First-principles data

* interface between In(101) and LiGaO2(100): r2SCAN+rVV10 (remark: this method failed a lab check: a work of adhesion's change between two substrates) work of separation (WoS) 0.59 J/m², metal–substrate work of adhesion W_a (not exceeding 2σ_metal) 0.59 J/m², contact angle (CA) 82 deg
* Pb2ZrTiO6(100) [perovskite (110)] covered by NiFe2O4(100) [spinel (110)]: r2SCAN+rVV10 work of interfacial separation 2.52 J/m², dipole-induced potential shift at the interface 1.87 eV
* interface between NiAl(110) and AlPO4(10−12): r2SCAN+rVV10 (remark: this method failed its lab check) work of separation (WoS) 0.66 J/m², metal–substrate work of adhesion W_a (not exceeding 2σ_metal) 0.66 J/m², contact angle (CA) 132 deg